4H-SiC [No. 186], F_i-Ti_Si, 4H polytype, charge +1, nearly C3v symmetry, local vibrational mode: the only one, mainly a stretch of C-F
functional: r²SCAN
remark: may lie within the host's longitudinal optical band
fractional contribution of the defect's fluorine atom to the kinetic energy of the mode: 0.50
squared amplitude of the normalized mass-weighted eigenvector on a C atom 1.44 Å from the defect F: 0.34
inclination to the c axis of the motion of the fluorine atom in the defect: 1 deg

gas-phase ligand exchange TiH(N(CH3)2)2Cl + SiH4 → TiH2(N(CH3)2)2 + SiH3Cl
functional: PW6B95-D3(BJ) on a saddle from the learned potential OrbMol-v2
remark: not checked against measurements; DFT didn't confirm this saddle
transition-state energy without ZPE or thermal corrections vs. the free reactants (singlet route, step 2 of 2): 98.1 kJ/mol

Si-terminated HfSi(210) (lattice constants b < c < a) with adsorbed SiHCH3
functional: RPBE//rev-vdW-DF2
remark: the same calculation in rev-vdW-DF2 missed its lab check
formation energy E_f with respect to gaseous CH4, SiH4 and H2: 0.08 eV

reaction Ru(C6H6)(tmm)* → Ru(tmm)* + C6H6* on Ru(0001) precovered with 10.1 H per nm², 1.59 nm² cell, tmm: trimethylenemethane
functional: RPBE//rev-vdW-DF2
remark: the search may have missed a lower arrangement of the layer; any barrier to entering the layer is left out; DFT didn't follow the whole path
apparent activation energy relative to the gas-phase reactant: 1.35 eV